{"formula": "near-interface V_P-O defect in an Al2O3/In-terminated InP(001) stack", "case": "interface 1 (cation-terminated upper (001) face of InP under Al2O3), 2.0 Å into InP", "xc": "DFT-r2SCAN", "remark": "one site in one model; shallow levels aren't counted; includes a wider rearrangement of the stack", "thermodynamically stable charge state for EF at the InP valence band maximum [e]": 1, "stable charge state at the CBM of InP [e]": -1}